[r²SCAN] CoO6Ti2Tl (space group P-31m): V/N = 14.6 A^3/atom
[r²SCAN] GdPd3Si2 (space group Imma): V/N = 16.7 A^3/atom
[r²SCAN] cubic perovskite BaNpO3: V/N = 17.4 A^3/atom
[r²SCAN] LiSrVO4 (space group C2/m): V/N = 12.9 A^3/atom
[r²SCAN+rVV10] K2AgI (space group R-3m): V/N = 41.6 A^3/atom
[r²SCAN+rVV10] Br6Cs3Tl (space group R-3c): V/N = 38.2 A^3/atom
[optB86b-vdW] ClF4H3Si2 (space group R3m): V/N = 18.9 A^3/atom
[r²SCAN] CaFSbZn (space group P4/nmm): V/N = 19.9 A^3/atom
[r²SCAN+D4] Cl8N3P3 (space group P1): V/N = 25.0 A^3/atom
[r²SCAN+rVV10] rubidium tetrachloroplatinate (space group P4/mmm): V/N = 31.1 A^3/atom
[r²SCAN] CrGeTa (space group P4/nmm): V/N = 15.3 A^3/atom
[PBE] marcasite-type iron diphosphide: V/N = 12.7 A^3/atom
[r²SCAN] BCHfNi (space group Pm): V/N = 10.9 A^3/atom
[PBE] Cr2CN (space group P-6m2): V/N = 8.1 A^3/atom
[r²SCAN] MgS2Zr (space group P63/mmc): V/N = 17.6 A^3/atom
[r²SCAN] CaCs2O6Te2 (space group R-3m): V/N = 20.9 A^3/atom